| Crystal | Symmetry | System | Method | Theoretical band-gap energy [eV] |
|---|---|---|---|---|
| Si3Te2Se | #164 | - | HSE06 hybrid DFT | 0.00 |
| ordered K0.125Na0.875AlSiO4 | #1 | - | HSE06 hybrid DFT | 6.31 |
| Sc4Al2O9 | #14 | - | HSE06 hybrid DFT | 6.23 |
| YUS2 | #166 | - | r2SCAN meta-GGA | 0.00 |
| ordered Sr0.5Ca0.5Te | #164 | - | r2SCAN meta-GGA | 2.01 |
| P4Se5 | #33 | - | DD-RSH-CAM with spin-orbit coupling | 2.82 |
| Ge5Si11 | P1 | - | HSE06 hybrid DFT | 1.08 |
| In2AlN3 | #186 | ISPIN = 1 | r2SCAN meta-GGA | 0.83 |